DFT results

Crystal, Space group, System, Method, Calculated band gap [eV]
CNNb2Ru2, Pm, in the unit cell of Mo2Ru2CN, vdW-DF-cx, 0.00